Calculations on the (11-20) surface of SrMnF6 in R-3m (3.6 Å film) with GGA-PBEsol yield an ionization energy of 7.81 eV.

With HSEsol, we obtain for a (100)-oriented Pd6CuZn2 surface in Fmmm, #69 (slab thickness = 4.0 Å) a theoretical band gap of 0.00 eV.

With optPBE-vdW, we obtain for a (001)-oriented Ta5Nb6Pd surface in Immm, #71 (slab thickness = 20.6 Å) a density of states within about 0.2 eV of the Fermi level of 1.096 states/eV per atom.

Calculations on the (110) surface of Ba4Mg3Ag in P4/mmm (14.8 Å film) with GGA-PBEsol yield a theoretical band gap of 0.00 eV.

With r²SCAN+rVV10, we obtain for Bi_Te in TeO2 in C2/c, #15 (1 out of 8) a lattice constant a of 7.129 Å, a lattice constant b of 4.939 Å, a lattice constant c of 5.324 Å, a mean distance from the doped site to its 4 nearest neighbours of 2.225 Å and a change in volume per atom of -0.431 %.

Calculations on O_i (q = 0) in CaSn2Sb in P4/mmm, #123 (simulation box of 32 atoms) with HSE06 hybrid DFT yield a density of states within about 0.4 eV of the Fermi level of 0.411 states/eV per atom.

Calculations on Mg2Pt3Al in Cmmm, #65 with GGA-PBEsol yield a density of states within about 0.4 eV of the Fermi level of 0.236 states/eV per atom, a shear modulus (Hill average) of 78.17 GPa, a Young's modulus (Hill average) of 200.7 GPa, a Poisson's ratio (Hill average) of 0.283, a longitudinal speed of sound in a polycrystal of 4.599 km/s and a transverse speed of sound in a polycrystal of 2.528 km/s.

Calculations on a neutral Na vacancy (site 1 of 2) in Na2NiPbO4 in P2/m (32-atom cell) with GGA-PBEsol yield a net spin moment of the cell of 7 μB and a largest spin moment on one atom of 1.491 μB.